Computed values

LDA run on GaAl7 (11-20) surface [R-3m], 4.1 Å thick film finished: mean distance to the nearest neighbour = 2.812 Å, distance between the film's outermost nuclei = 2.928 Å, shortest distance between two atoms = 2.802 Å
PBE run on CSi4 [C2/m] finished: density of states within about 0.2 eV of the Fermi level = 0.097 states/eV per atom
PBEsol run on NiCu9 [P-6m2] finished: energy of formation = 0.01 eV/atom
PBE run on MnNiTe2 (10-10) surface [P-3m1], 14.1 Å thick film finished: surface energy = 0.39 J/m2
PBEsol run on CrNbO4 [I-4m2] finished: net moment = 0.49 μB/atom
PBE run on YScAlN3 (11-20) surface [P3m1], 9.5 Å thick film finished: ionization energy = 2.91 eV
PBEsol run on SnO2 [P3121], (0001) surface, 10.4 Å film finished: ionization energy = 7.34 eV; vs measured: SnO2 (P42/mnm): ionisation energy 7.9 eV (valence band maximum relative to vacuum)
LDA (VWN) run on HfVTe4 [P2/m], 2D sheet, thickness 1 layer finished: net moment = 0.22 μB/atom
HSE06@PBE run on Li3AlGa2S6 [C2] finished: calculated smallest direct gap = 2.590 eV
r²SCAN run on GeSiO4 (0 0 1) surface [P-421m], 16.7 Å thick film finished: electron affinity = 5.21 eV
PBEsol run on BiSbTe3 [R3m] (remark: doubtful: the gap is so narrow that the bands may be crossed or inverted) finished: calculated smallest direct gap = 0.036 eV
PBE run on HfSn3O8 [Pmmm], nitrogen on the oxygen site (NO) (site 3 of 4), sublattice concentration 1/16 (remark: doubtful) finished: calculated widest gap near the Fermi level = 0.936 eV, calculated gap between filled and empty levels = 0.936 eV